HfAg2Cl6 (space group R-3, #148) was studied in r2SCAN meta-GGA (remark: doubtful: it includes the strain energy of another functional's geometry), where its formation energy per atom equals -1.46 eV per atom.